A surface Rh atom (bonded to H and 9 Rh; 0.1 Å above the adsorbate-free surface's top heavy atom) beside intact adsorbed SiMe3(NHSiMe3) on bare Rh(111) slab (coverage 1.01 per nm²) was studied in r2SCAN ΔSCF on r2SCAN+rVV10 geometries (remark: its lab check passed, but had no case like this; at best metastable, as a reacted form is lower), where its Rh 3d5/2 XPS peak position on a Fermi-referenced binding-energy scale calibrated with one measured line equals 306.88 eV, its Rh 3d5/2 binding energy shift relative to the substrate peak equals -0.34 eV, its initial-state term of ΔEB(Rh 3d5/2) relative to the substrate line equals -0.41 eV and its final-state contribution to the Rh 3d5/2 core-level shift relative to the substrate peak equals 0.07 eV.